Compound; Symmetry; Functional; Remark; Result
SnMoN2; Pmn21; r2SCAN+rVV10; -; magnetization M 0.0 μ_B/atom
YMgCl4; P-3m1; r2SCAN+rVV10; the magnetic order is undecided; magnetization M 0.0 μ_B/atom
orthorhombic FeTaAs2; Pnma; r2SCAN+rVV10; -; "density ρ 10.28 g/cm^3; crystal binding energy relative to isolated atoms 5.20 eV atom⁻¹; total DOS at the Fermi energy 0.343 per eV per atom"
triclinic ZnGe2(NH3)2(CH3)2SeS3(100); P1; r²SCAN; may be polar; E_surf 0.2 J/m^2